| compound | space group | theory | remark | result |
|---|---|---|---|---|
| CaGaF5 | P2_12_12_1 | r2SCAN | - | energy offset between the first and second valence bands 0.00 eV |
| TiZn5 | Cmmm | r2SCAN | - | relative change in magnetic moment per unit volumetric strain, (dM/M)/(dV/V) 4.25; inverse volume compressibility 104 GPa |
| RbKCaCl4 | I4mm | r2SCAN+rVV10 | - | ab-plane hole mass 5.3 m_e; effective mass of holes in the c direction 2.6 m_e |
| CrHfSnO6 | P-31c | HSE06 | - | largest magnitude of the magnetisation integrated over one Cr-centred atomic sphere 1.70 Bohr magnetons |
| MgInCrS4 | Imma | r2SCAN | - | conduction-band effective mass along a 0.59 m_e; electron effective mass along the b axis 0.76 m_e; c-axis electron effective mass 2.9 m_e |
| VMo3 | Fm-3m | r2SCAN | - | E_form -0.1 eV/atom |
| PdAu6 | R-3m | r2SCAN | - | volume per atom 17 Å³ per atom |
| Sr3CaRu2O9 | P2_1/c | r2SCAN | - | distance to the convex hull 0.0 meV atom⁻¹; atomisation energy per atom 5.40 eV/atom; calculated density 5.48 g/cm3 |
| Pt2AgAu9 | P4/mmm | r2SCAN | - | Pt-5d N(E_F) per eV per Pt atom 0.32; Ag-4d N(E_F) per eV per Ag atom 0.033; Au-5d N(E_F) per eV per Au atom 0.15 |
| La2Zn4Ga3Si | P-4m2 | r2SCAN | - | reflectance at 450 nm 58 %; reflectance at 550 nm 58 %; reflectance at 633 nm 58 %; reflectance at 650 nm 57 % |
| AgAu3S2 | R-3m | r2SCAN+rVV10 | - | E_form -0.1 eV/atom |
| LaAuSnS | R-3m | r2SCAN+rVV10 | - | reflectance at 450 nm 48 %; reflectance at 550 nm 42 %; reflectance at 633 nm 44 %; reflectance at 650 nm 43 % |
| SrMg3Ag | P21/m | r2SCAN | elastically unstable | elastic stiffness constant C44 3.1 GPa; elastic stiffness constant C55 20.2 GPa; elastic stiffness constant C66 6.2 GPa; elastic stiffness constant C15 -1.2 GPa; elastic stiffness constant C25 -3.5 GPa; elastic stiffness constant C35 4.4 GPa |
| Sc3Ir2Ag | P4/mmm | r2SCAN | - | modulus of rigidity 58.9 GPa; elastic modulus 153 GPa; Poisson ratio (ν) 0.30; calculated density 9.80 g/cm3; inverse volume compressibility 129 GPa; elastic anisotropy (universal index) 0.26 |
| GdOs2GeSi | I4mm | r2SCAN | - | mean Bader charge on gadolinium atoms 1.68 e; mean Bader charge on osmium atoms -1.18 e; mean Bader charge on germanium atoms -0.17 e; mean Bader charge on silicon atoms 0.86 e |
| C3H10Cl2N2O4 | P-1 | r2SCAN+rVV10 shifted to the HSE06 gap | - | refractive index at 589 nm in a direction 50° from the a axis 1.57; refractive index at 589 nm in a direction 27° from the b axis 1.59; refractive index n for 589 nm light polarised at 34° to the c axis 1.63 |
| K3NaNp3Se8 | R-3m | r2SCAN+rVV10 | - | total magnetic moment per atom 0.2 μB per atom |
| SrLa2ZnO5 | I4/mcm | r2SCAN | - | nearest-neighbour bond length d(Zn–O) 1.94 angstrom; nearest-neighbour bond length d(La–O) 2.32 angstrom; nearest-neighbour bond length d(Sr–O) 2.85 angstrom |
| C10H8N2S2 | C2221 | r2SCAN+rVV10 | - | conduction-band effective mass along a 1.8 m_e; c-axis electron effective mass 11 m_e; electron effective mass along the b axis 15 m_e |
| Ba2MnZrTe5 | Cmc21 | r2SCAN+rVV10 | - | average QTAIM atomic volume of Ba 28.2 Å^3; average QTAIM atomic volume of Mn 16.2 Å^3; average QTAIM atomic volume of Zr 15.8 Å^3; average QTAIM atomic volume of Te 43.9 Å^3 |
| La4Zn3In | R-3m | r2SCAN | - | elastic stiffness constant C11 85.7 GPa; elastic stiffness constant C12 33.2 GPa; elastic stiffness constant C13 27.6 GPa; elastic stiffness constant C33 82.1 GPa; elastic stiffness constant C44 20.1 GPa; elastic stiffness constant C14 -10.4 GPa |
| LaPdPtIn | P6_3mc | r2SCAN | metallic, and in good metals electrons carry most of the heat | Pugh's ratio B/G 2.92; longitudinal wave speed c_L 3.71 km s⁻¹; transverse sound velocity 1.80 km s⁻¹; mean sound velocity v_m 2.02 km s⁻¹; Debye temperature 214 K; lower limit of lattice thermal conductivity 0.52 W m-1 K-1 |
| NiPd2Sn8 | P-1 | r2SCAN | - | E_form -0.1 eV/atom |
| Mn2O3F | Cmcm | r2SCAN+U | - | magnetic Curie temperature 128 K; mean-field transition temperature T_MF 170 K; Θ_CW 169 K; magnon bandwidth 38 meV; spin-wave stiffness constant D 48 meV Å²; magnetic exchange stiffness (A_ex) 2.3 pJ/m |